crystal & symmetry & system & functional & result \\
\hline
Pd(SO4)2 & C2/m & at 600 K & r2SCAN+rVV10 & lattice contribution to the thermal conductivity 3.1 W/(m·K); monoisotopic lattice thermal conductivity 3.1 W/(m·K); phonon thermal conductivity κ_ph in grains of size 100 nm 2.7 W/(m·K); phonon thermal diffusivity D_ph 1.1 mm²/s; specific-heat-weighted anharmonic phonon linewidth in percent of frequency 2.6 \\
rhombohedral Cr2(CN2)3 & R-3c & at T = 300 K & r2SCAN meta-GGA & lattice contribution to the thermal conductivity 26 W/(m·K); monoisotopic lattice thermal conductivity 26 W/(m·K); phonon thermal conductivity κ_ph in grains of size 100 nm 14 W/(m·K); phonon thermal diffusivity D_ph 11 mm²/s; specific-heat-weighted anharmonic phonon linewidth in percent of frequency 0.64 \\
rhombohedral NaHF2 & R-3m & at T = 300 K & r2SCAN meta-GGA & lattice contribution to the thermal conductivity parallel to a 7.3 W/(m·K); κ_ph ∥ b 7.3 W/(m·K); LTC along the c-axis 5.5 W/(m·K) \\
LuP3O9 & Cc & at 300 K & r2SCAN meta-GGA & lattice contribution to the thermal conductivity 1.2 W/(m·K); monoisotopic lattice thermal conductivity 1.2 W/(m·K); phonon thermal conductivity κ_ph in grains of size 100 nm 1.0 W/(m·K); phonon thermal diffusivity D_ph 0.65 mm²/s; specific-heat-weighted anharmonic phonon linewidth in percent of frequency 3.0 \\